Task: estimate the HISS+SOC result for V2CSb (P63/mmc).
Answer: density of states within about 0.2 eV of the Fermi energy 0.560 states/eV per atom